Computed values

When the (100) surface plane of NiO6V2 (space group C2/c, #15) (terminated by 2 O over V and O, from the bulk band edges) is calculated with r2SCAN+U, the ionization potential (IP) is 9.26 eV.